Relaxed structures from a DFT study of a free-standing (001) film of 10 cation layers cut from rutile (P42/mnm) TiO2; 2×2 cell, with 12 H2O taken up on each face per 84 Å² cell

They can include metastable forms, forms that only their symmetry keeps from distorting, and reference structures, such as a clean host or a free molecule. Many lattices were held, and may come from another functional. Learned potentials proposed many of the starting structures, and made any amorphous part.

A film (48 H, 104 O and 40 Ti atoms), relaxed in r2SCAN+rVV10:
192
Lattice="9.1678 0 0 0 9.1678 0 0 0 36.5" pbc="T T F"
H 1.578 7.961 6.999
H 6.688 5.003 7.373
O 1.996 8.398 7.746
H 2.858 7.924 7.879
H 1.338 1.05 8.042
H 5.596 5.841 8.113
O 0.601 1.67 8.167
O 6.322 5.18 8.243
O 4.246 6.975 8.271
H 0.924 2.42 8.705
H 3.858 6.346 8.941
H 4.752 7.594 8.857
H 8.757 1.14 9.305
H 5.766 3.819 9.342
H 1.174 8.248 9.309
H 7.604 5.451 9.569
H 3.936 1.845 9.968
H 6.466 8.625 10.042
O 8.175 0.943 10.102
O 3.538 0.971 10.139
O 5.324 3.362 10.083
H 1.887 3.905 10.128
O 0.994 3.523 10.188
O 3.472 5.334 10.173
O 8.321 5.666 10.193
O 5.579 8.252 10.168
O 0.985 8.195 10.269
H 7.911 1.818 10.47
H 2.671 1.156 10.588
H 2.687 5.704 10.638
H 5.774 2.089 10.905
H 5.734 6.662 10.941
H 8.014 6.988 10.945
H 1.125 2.204 10.988
H 1.043 6.668 10.998
H 2.466 8.053 10.953
Ti 4.55 4.441 11.423
Ti 9.048 4.487 11.457
O 1.354 1.415 11.583
O 5.885 1.406 11.628
O 7.834 3.163 11.607
O 5.873 5.938 11.597
O 1.328 5.964 11.632
O 7.835 7.717 11.63
O 3.206 7.835 11.585
Ti 0.042 9.07 11.677
Ti 4.697 9.06 11.657
O 3.285 3.182 11.797
O 8.238 0.854 13.043
O 3.657 0.855 13.116
Ti 2.38 2.322 13.075
Ti 6.957 2.346 13.073
O 0.924 3.692 13.086
O 5.554 3.72 13.084
O 8.224 5.429 13.077
O 3.664 5.479 13.081
Ti 6.901 6.754 13.145
O 0.946 8.31 13.077
O 5.496 8.26 13.071
Ti 2.389 6.789 13.151
O 5.977 1.402 14.548
Ti 0.071 4.541 14.483
Ti 4.619 4.537 14.493
O 7.769 7.744 14.535
Ti 0.028 0.029 14.589
Ti 4.575 0.084 14.582
O 1.364 1.398 14.598
O 3.21 3.178 14.589
O 7.803 3.157 14.563
O 1.383 5.994 14.551
O 5.959 5.984 14.575
O 3.197 7.756 14.568
O 3.684 0.893 16.044
O 8.249 0.879 16.031
Ti 2.247 2.283 16.046
O 0.903 3.701 16.035
O 5.487 3.69 16.027
O 3.678 5.473 16.033
O 8.257 5.477 16.034
O 0.885 8.264 16.026
O 5.482 8.273 16.045
Ti 6.868 2.28 16.057
Ti 2.294 6.892 16.064
Ti 6.917 6.907 16.066
Ti 4.575 4.615 17.45
O 1.386 1.394 17.514
O 5.972 1.394 17.515
O 3.186 3.184 17.519
O 7.764 3.185 17.509
Ti 9.103 4.601 17.468
O 1.386 5.982 17.515
O 5.973 5.977 17.516
O 3.182 7.77 17.516
O 7.768 7.771 17.518
Ti 4.616 9.134 17.509
Ti 9.13 9.165 17.544
O 3.676 0.889 18.991
O 8.266 0.894 18.982
Ti 2.301 2.324 18.966
Ti 6.809 2.317 19.035
O 0.885 3.679 18.991
O 5.474 3.686 18.992
O 3.679 5.484 18.979
O 8.27 5.482 18.996
Ti 2.272 6.858 18.992
O 0.886 8.264 18.984
O 5.472 8.267 18.993
Ti 6.831 6.81 19.051
Ti 4.551 0.027 20.436
Ti 0.014 4.54 20.445
Ti 4.533 4.595 20.442
O 1.388 1.389 20.464
O 5.973 1.391 20.47
O 3.172 3.197 20.458
O 7.763 3.193 20.476
O 1.406 5.959 20.467
O 5.969 5.971 20.473
O 3.178 7.765 20.471
O 7.75 7.777 20.473
Ti 9.143 9.154 20.455
O 3.696 0.911 21.939
O 8.266 0.918 21.914
Ti 2.203 2.273 21.917
O 5.465 3.668 21.924
O 8.289 5.508 21.942
Ti 2.235 6.913 21.929
O 0.882 8.24 21.902
Ti 6.903 2.322 22.01
O 0.887 3.692 21.959
O 3.707 5.479 21.969
Ti 6.914 6.945 22.019
O 5.45 8.253 21.956
Ti 4.667 0.084 23.351
Ti 9.133 0.082 23.433
O 1.424 1.367 23.384
O 5.971 1.371 23.419
O 3.192 3.204 23.43
O 7.725 3.266 23.418
Ti 4.688 4.621 23.354
Ti 9.09 4.662 23.425
O 6.022 5.933 23.433
O 3.14 7.821 23.428
O 7.756 7.802 23.421
O 1.425 5.956 23.461
O 8.262 0.998 24.694
Ti 2.393 2.409 24.844
Ti 2.379 6.916 24.835
O 3.608 0.911 24.915
O 0.876 3.59 24.87
O 5.512 3.576 24.9
O 3.733 5.545 24.876
O 8.293 5.548 24.9
O 0.866 8.232 24.926
O 5.486 8.207 24.88
Ti 6.962 6.753 25.049
Ti 7.007 2.261 25.088
H 3.39 0.176 25.549
H 4.782 7.923 25.515
H 0.075 8.005 25.521
H 4.789 3.438 25.556
H 0.198 3.484 25.596
H 4.464 5.72 25.561
H 1.122 0.386 25.92
H 5.745 0.398 25.868
H 0.461 5.621 26.027
O 3.252 7.856 26.242
O 6.116 1.182 26.335
O 3.2 3.289 26.335
O 5.784 6.025 26.313
O 7.926 7.872 26.318
O 1.31 1.253 26.366
O 8.089 3.033 26.425
O 1.336 5.881 26.4
H 7.54 8.763 26.379
H 0.437 1.653 26.538
H 2.827 4.175 26.464
H 5.997 5.308 26.937
H 7.633 3.474 27.167
H 1.138 6.463 27.198
H 3.194 8.057 27.2
H 5.101 1.567 27.569
H 3.853 2.461 27.648
H 9.024 7.795 27.795
O 4.469 1.955 28.237
O 6.267 4.031 28.266
O 0.607 7.473 28.333
H 5.605 3.306 28.396
H 1.225 8.211 28.463
H 3.516 0.57 28.628
O 3.04 8.875 28.76
H 6.436 4.404 29.134
H 3.481 8.452 29.501

A film (48 H, 104 O and 40 Ti atoms), relaxed in r2SCAN+rVV10:
192
Lattice="9.1678 0 0 0 9.1678 0 0 0 36.5" pbc="T T F"
H 3.38 6.156 6.998
H 0.431 2.108 7.381
O 3.819 6.576 7.742
H 3.344 7.437 7.877
H 5.64 5.92 8.037
H 1.262 1.01 8.118
O 0.602 1.736 8.249
O 6.262 5.185 8.166
O 2.396 8.825 8.274
H 7.01 5.51 8.704
H 3.016 0.162 8.858
H 1.766 8.438 8.944
H 8.405 1.179 9.345
H 5.731 4.174 9.303
H 3.672 5.759 9.307
H 0.873 3.019 9.577
H 4.05 1.879 10.039
H 6.438 8.522 9.97
O 7.947 0.735 10.084
O 5.533 3.593 10.101
H 8.496 6.476 10.127
O 5.565 8.123 10.141
O 3.678 0.993 10.168
O 1.089 3.741 10.194
O 8.113 5.583 10.187
O 0.752 8.053 10.174
O 3.619 5.572 10.267
H 6.407 3.327 10.469
H 1.124 7.27 10.639
H 5.751 7.256 10.591
H 2.078 1.144 10.941
H 6.681 1.19 10.906
H 2.403 3.434 10.937
H 2.09 5.628 10.997
H 6.796 5.713 10.992
H 3.474 7.051 10.95
Ti 9.028 9.13 11.426
Ti 9.073 4.47 11.457
O 1.356 1.289 11.596
O 5.996 1.302 11.629
O 3.137 3.254 11.622
O 7.753 3.251 11.605
O 1.386 5.913 11.633
O 6.006 5.94 11.586
O 3.257 7.79 11.584
Ti 4.485 0.111 11.657
Ti 4.493 4.63 11.676
O 7.771 7.868 11.807
O 5.445 3.657 13.04
O 3.682 0.913 13.07
O 8.309 0.972 13.088
Ti 2.187 2.335 13.132
Ti 6.934 2.377 13.073
O 0.85 3.641 13.074
O 3.733 5.533 13.074
O 8.284 5.51 13.087
Ti 6.902 6.967 13.087
O 0.902 8.249 13.083
O 5.444 8.243 13.12
Ti 2.214 6.973 13.151
Ti 9.131 0.039 14.491
O 5.99 1.396 14.548
O 3.164 3.184 14.528
Ti 9.134 4.655 14.48
Ti 4.668 0.011 14.583
O 1.408 1.377 14.572
O 7.747 3.222 14.563
Ti 4.653 4.645 14.59
O 1.419 5.967 14.551
O 5.992 5.952 14.602
O 3.179 7.782 14.568
O 7.772 7.797 14.595
O 3.699 0.9 16.047
O 8.28 0.907 16.025
Ti 2.335 2.306 16.031
O 0.9 3.676 16.035
O 5.467 3.666 16.036
O 3.691 5.469 16.032
O 8.292 5.488 16.034
O 0.899 8.262 16.033
O 5.483 8.266 16.042
Ti 6.89 2.277 16.062
Ti 2.312 6.889 16.061
Ti 6.926 6.869 16.088
O 1.403 1.39 17.51
O 5.982 1.39 17.515
O 3.191 3.186 17.519
O 7.767 3.191 17.506
Ti 0.019 4.511 17.459
Ti 4.607 4.558 17.525
O 1.406 5.97 17.515
O 5.984 5.967 17.521
O 3.195 7.764 17.517
O 7.774 7.772 17.521
Ti 0.023 9.138 17.466
Ti 4.592 9.154 17.516
O 3.682 0.888 18.99
O 8.275 0.899 18.98
Ti 2.279 2.279 18.974
Ti 6.846 2.257 19.042
O 0.891 3.675 18.992
O 5.478 3.681 18.991
O 3.689 5.477 18.981
O 8.279 5.482 19
Ti 2.266 6.846 18.988
Ti 6.85 6.808 19.048
O 0.898 8.262 18.983
O 5.477 8.268 18.993
Ti 9.145 4.577 20.436
Ti 4.564 9.166 20.443
Ti 9.127 9.152 20.42
O 1.395 1.389 20.462
O 5.982 1.388 20.467
O 3.177 3.194 20.456
O 7.766 3.196 20.476
Ti 4.533 4.601 20.469
O 1.413 5.957 20.467
O 5.975 5.971 20.474
O 3.189 7.759 20.472
O 7.757 7.779 20.475
O 3.705 0.91 21.937
O 8.275 0.921 21.908
Ti 2.208 2.305 21.912
O 5.471 3.666 21.928
O 8.297 5.51 21.942
Ti 2.228 6.932 21.928
O 0.889 8.242 21.899
Ti 6.918 2.328 22.015
O 0.893 3.692 21.961
O 3.716 5.475 21.976
Ti 6.913 6.948 22.026
O 5.457 8.254 21.957
Ti 4.663 0.101 23.352
Ti 9.15 0.093 23.417
O 1.434 1.369 23.383
O 5.978 1.374 23.419
O 3.2 3.204 23.433
O 7.734 3.268 23.418
Ti 4.699 4.619 23.367
Ti 9.111 4.66 23.425
O 6.032 5.931 23.433
O 3.148 7.821 23.428
O 7.765 7.802 23.418
O 1.434 5.955 23.461
O 8.271 0.996 24.689
Ti 2.395 2.404 24.844
Ti 2.388 6.919 24.836
O 3.616 0.909 24.919
O 0.881 3.589 24.873
O 5.52 3.573 24.905
O 3.744 5.546 24.88
O 8.303 5.549 24.897
O 0.877 8.234 24.918
O 5.498 8.208 24.874
Ti 6.978 6.759 25.048
Ti 7.019 2.252 25.089
H 4.797 7.92 25.508
H 0.086 8.007 25.512
H 3.401 0.171 25.554
H 4.796 3.432 25.56
H 0.201 3.483 25.599
H 4.478 5.724 25.564
H 1.127 0.383 25.915
H 5.761 0.388 25.865
H 0.468 5.624 26.023
O 3.259 7.859 26.242
O 6.127 1.174 26.335
O 3.203 3.285 26.334
O 5.794 6.029 26.31
O 7.938 7.874 26.319
O 1.315 1.249 26.365
O 8.1 3.029 26.426
O 1.344 5.883 26.397
H 7.551 8.764 26.383
H 0.443 1.649 26.539
H 2.833 4.172 26.462
H 6.008 5.309 26.93
H 7.643 3.472 27.166
H 1.147 6.463 27.196
H 3.203 8.056 27.201
H 5.109 1.562 27.564
H 3.86 2.457 27.644
H 9.036 7.793 27.794
O 4.478 1.952 28.231
O 6.276 4.028 28.26
O 0.618 7.469 28.333
H 5.615 3.303 28.389
H 1.237 8.206 28.464
H 3.528 0.566 28.627
O 3.053 8.872 28.761
H 6.444 4.401 29.129
H 3.494 8.45 29.502

A film (48 H, 104 O and 40 Ti atoms), relaxed in r2SCAN+rVV10:
192
Lattice="9.1678 0 0 0 9.1678 0 0 0 36.3" pbc="T T F"
H 5.768 3.007 7.025
H 8.728 7.058 7.409
O 5.334 2.587 7.772
H 5.811 1.726 7.903
H 3.509 3.244 8.059
H 7.897 8.157 8.145
O 2.891 3.983 8.182
O 6.764 0.34 8.295
O 8.556 7.431 8.277
H 2.142 3.664 8.724
H 6.145 9.003 8.882
H 7.392 0.732 8.964
H 5.488 3.407 9.329
H 3.432 4.998 9.318
H 0.755 7.992 9.374
H 8.284 6.154 9.594
H 2.723 0.652 9.993
O 3.633 5.581 10.112
H 5.108 7.293 10.06
O 1.21 8.443 10.111
O 3.598 1.051 10.162
O 8.402 1.122 10.197
H 0.664 2.701 10.153
O 1.045 3.595 10.211
O 8.069 5.435 10.216
O 5.483 8.178 10.189
O 5.544 3.601 10.288
H 2.759 5.849 10.479
H 3.412 1.919 10.609
H 8.032 1.906 10.663
H 2.477 7.993 10.925
H 5.69 2.12 10.975
H 2.361 3.466 11.006
H 7.071 3.544 11.021
H 6.754 5.745 10.963
H 7.082 8.023 10.965
Ti 0.121 0.045 11.45
Ti 0.079 4.707 11.481
O 5.907 1.382 11.609
O 3.153 3.239 11.6
O 1.408 5.924 11.623
O 6.021 5.921 11.648
O 3.165 7.873 11.645
O 7.804 7.884 11.621
O 7.775 3.261 11.657
Ti 4.672 4.541 11.694
Ti 4.681 9.062 11.678
O 1.387 1.309 11.826
O 3.716 0.934 13.137
O 8.259 0.927 13.108
Ti 2.254 2.216 13.095
O 5.428 3.642 13.094
O 0.879 3.668 13.108
O 3.717 5.519 13.06
O 8.31 5.534 13.098
Ti 2.225 6.803 13.076
O 0.854 8.205 13.108
O 5.48 8.262 13.092
Ti 6.947 2.205 13.185
Ti 6.966 6.842 13.169
Ti 0.028 4.522 14.505
Ti 0.037 9.136 14.518
Ti 4.501 0.034 14.606
O 1.391 1.381 14.611
O 5.981 1.393 14.594
O 3.172 3.226 14.62
O 7.745 3.209 14.578
Ti 4.519 4.566 14.608
O 1.416 5.956 14.578
O 5.995 5.989 14.555
O 3.173 7.78 14.565
O 7.756 7.799 14.597
Ti 2.293 6.903 16.041
O 0.884 8.27 16.047
O 3.678 0.907 16.065
O 8.265 0.914 16.054
Ti 2.259 2.322 16.073
Ti 6.877 2.282 16.112
O 0.873 3.691 16.055
O 5.473 3.704 16.052
O 3.695 5.505 16.057
O 8.262 5.501 16.055
Ti 6.857 6.873 16.085
O 5.464 8.273 16.066
O 1.388 1.408 17.539
O 5.967 1.405 17.542
O 3.18 3.202 17.539
O 7.755 3.209 17.537
Ti 4.601 4.579 17.539
Ti 9.101 4.624 17.492
O 1.392 5.987 17.526
O 5.97 5.984 17.542
O 3.179 7.78 17.531
O 7.757 7.788 17.53
Ti 4.606 9.148 17.534
Ti 9.102 9.166 17.498
O 3.673 0.904 19.011
O 8.264 0.912 19.005
Ti 2.266 2.311 18.99
O 0.88 3.693 19.016
O 5.471 3.697 19.009
O 3.68 5.493 19.003
O 8.27 5.502 19.015
Ti 2.261 6.882 18.978
O 0.884 8.274 19.006
O 5.469 8.283 19.015
Ti 6.849 2.287 19.08
Ti 6.842 6.844 19.075
Ti 4.537 0.036 20.462
O 1.393 1.396 20.488
O 5.972 1.408 20.494
O 3.172 3.208 20.48
O 7.754 3.217 20.499
Ti 0.021 4.569 20.469
Ti 4.515 4.596 20.476
O 1.403 5.975 20.484
O 5.973 5.986 20.491
O 3.176 7.783 20.487
O 7.751 7.795 20.49
Ti 9.163 9.16 20.459
O 8.272 0.942 21.934
Ti 2.229 6.935 21.932
O 0.879 8.258 21.934
O 3.703 0.933 21.97
Ti 2.207 2.301 21.955
Ti 6.913 2.343 22.037
O 0.881 3.696 21.966
O 5.455 3.676 21.959
O 3.704 5.493 21.978
O 8.296 5.531 21.974
Ti 6.902 6.942 22.022
O 5.444 8.27 21.969
Ti 4.675 0.096 23.374
O 1.417 1.388 23.404
O 7.727 3.282 23.447
Ti 4.668 4.645 23.376
O 6.008 5.952 23.441
O 3.154 7.825 23.438
O 7.724 7.856 23.42
Ti 9.114 0.111 23.457
O 5.999 1.372 23.455
O 3.162 3.221 23.47
Ti 9.126 4.694 23.458
O 1.465 5.929 23.462
O 8.327 1.05 24.794
Ti 2.376 6.949 24.846
O 3.602 0.914 24.929
Ti 2.377 2.399 24.89
O 0.862 3.603 24.939
O 5.463 3.581 24.895
O 3.722 5.538 24.922
O 8.311 5.601 24.872
O 0.868 8.194 24.854
O 5.482 8.217 24.909
Ti 6.974 6.807 25.031
Ti 6.978 2.325 25.09
H 4.742 7.935 25.515
H 0.155 8.043 25.541
H 3.395 0.193 25.582
H 4.74 3.409 25.557
H 4.449 5.706 25.591
H 0.183 3.506 25.656
H 5.796 0.408 25.904
H 0.331 1.17 25.916
H 0.414 5.752 26.121
O 3.296 7.853 26.242
O 6.154 1.219 26.335
O 5.912 5.933 26.332
O 7.893 7.929 26.298
H 7.613 8.86 26.277
O 1.169 1.37 26.414
O 3.261 3.22 26.365
O 7.855 3.315 26.447
H 2.902 4.1 26.547
H 6.242 5.031 26.467
O 1.297 6.014 26.467
H 1.374 0.552 26.904
H 1.158 6.728 27.153
H 3.463 7.854 27.216
H 8.003 2.832 27.268
H 5.101 1.474 27.678
H 3.767 2.183 27.815
H 7.576 7.546 27.966
O 1.069 8.08 28.145
O 4.359 1.588 28.313
H 3.928 0.108 28.696
H 0.247 7.947 28.665
H 1.835 8.094 28.746
O 3.688 8.305 28.836
O 7.679 7.491 28.945
H 7.498 6.572 29.158
H 4.442 7.903 29.275
